{"formula": "COOH adsorbed on Ir(111) already carrying 2.9 PF₃ adsorbates per square nanometre", "case": "supercell area of 1.03 nm²", "xc": "rev-vdW-DF2", "shortest adsorbate-to-substrate O–Ir bond distance [Å]": 2.18, "shortest adsorbate-to-substrate C–Ir bond distance [Å]": 1.99, "longest O-C bond length in the adsorbate [Å]": 1.33, "intramolecular O–H bond length of the adsorbed species [Å]": 0.98}